Computed values

RPBE on rescaled r²SCAN geometries predicts that an isolated 0.73 nm thick (110) slab of ditantalum silicide [I4/mcm] (7 atomic layers, both faces Ta-terminated and cut 0.75 Å above the next Si layer, 300 K, current along [1-1-1]) (remark: not checked against measurements) has a ballistic conductance per width of 5.38 G₀/nm, a ballistic conductance per cross-sectional area of 0.568 ×10¹⁵ S/m², a ratio to the bulk's ballistic conductance per area of 1.28 and a ratio to the bulk's conductivity (at the same constant relaxation time) of 1.34. r2SCAN gives an isolated 2.85 nm thick (001) slab of tantalum monophosphide [I4_1md] (20 atomic layers, unlike faces with the top one Ta-terminated, 300 K, current along the more conductive in-plane <100> axis) (remark: not checked against measurements; magnetic here, unlike the bulk, perhaps spuriously; functionals differ widely on its moments) a ballistic conductance per width (Fermi level shifted by -0.2 eV) of 12.7 G₀/nm, a ballistic conductance per width (Fermi level shifted by -0.1 eV) of 10.9 G₀/nm, a ballistic conductance per width (Fermi level shifted by +0.1 eV) of 6.50 G₀/nm and a ballistic conductance per width (Fermi level shifted by +0.2 eV) of 6.19 G₀/nm. r2SCAN predicts that a free-standing 0.52 nm thick (0001) film of Pd2Al3 [P-3m1] (5 atomic layers, both faces Al-terminated and cut 1.02 Å above the next Pd layer, 300 K, current along [1-100]) (remark: not checked against measurements) has a ballistic conductance per width (Fermi level shifted by -0.2 eV) of 5.51 G₀/nm, a ballistic conductance per width (Fermi level shifted by -0.1 eV) of 5.22 G₀/nm, a ballistic conductance per width (Fermi level shifted by +0.1 eV) of 4.03 G₀/nm and a ballistic conductance per width (Fermi level shifted by +0.2 eV) of 3.47 G₀/nm. PBEsol on rescaled r²SCAN geometries gives an isolated 2.34 nm thick (110) slab of gold dialuminide [Fm-3m] (11 atomic layers, 300 K, current along [1-10]) (remark: not checked against measurements) a ballistic conductance per width (Fermi level shifted by -0.2 eV) of 19.9 G₀/nm, a ballistic conductance per width (Fermi level shifted by -0.1 eV) of 19.8 G₀/nm, a ballistic conductance per width (Fermi level shifted by +0.1 eV) of 19.5 G₀/nm and a ballistic conductance per width (Fermi level shifted by +0.2 eV) of 19.1 G₀/nm.